First-principles data

r²SCAN+U gives SrMnO2(SO4) (P-1) a density of 3.95 g/cm³ and an energy above competing phases of 88 meV/atom.

DFT-r2SCAN predicts that AuGe2O3(BO3) (C2/c) has a volume of 11.9 Å³ per atom.

DFT-r2SCAN predicts that Ti6Mo2Mn11 (P-6m2) has a formation energy of -0.10 eV per atom.

DFT-r2SCAN gives Zr2TiBi (I4/mcm) a bulk modulus of 93 GPa.